First-principles data

At the PBEsol level, spinel GeFe2O4 (at 6 GPa) shows a net spin moment of 1.14 μ_B/atom.
According to LDA, DyY [P-6m2] has a net spin moment of 2.32 μ_B/atom.